Calculated properties

1. pristine Ru(0001), tetrakis(tert-butoxo)hafnium adsorbed on a full inhibitor layer of (dimethylamino)trimethylsilane (bound by SiMe3(NMe2) → SiC5H14N* + ½ H2; 1.9 per nm²), less one molecule per cell,, supercell area of 1.57 nm²: r2SCAN+rVV10 (remark: the inhibitors move aside, over an unknown barrier) shortest adsorbate–surface H–Ru distance (H of the adsorbate, Ru of the surface) 2.22 Å, h(Hf) of the precursor above the uppermost heavy atom of the unperturbed layer 1.7 Å, Bader charge of the adsorbate -0.10 e